Simulation summary

Formula & Case & Method & Mo–H bond length [Å] & Smallest bonded Mo–Mo distance [Å] & Maximum Mo–Mo bond length [Å] \\
\hline
bare Mo(110) & surface Mo atom (bonded to H and 10 Mo; level with the adsorbate-free surface's top heavy atom) beside intact adsorbed Hf(NEt2)4, coverage 0.65 per nm² & r²SCAN+rVV10 & 2.15 & 2.64 & 3.19 \\